DFT results

formula, symmetry, case, method, ²⁷Al quadrupolar coupling constant [MHz], spin-up minus spin-down electron count in the atom's Voronoi cell [electrons]
wurtzite AlN, P63mc, "Ca on Al's site, charge +1, spin 1, about Cs symmetry, nucleus: Al with 4 N at 1.87 to 1.90 Å, 4.54 Å from the atom with the most spin, mean of 2 alike", DD-PBE0 on HSE06 geometries, -2.50, 0.005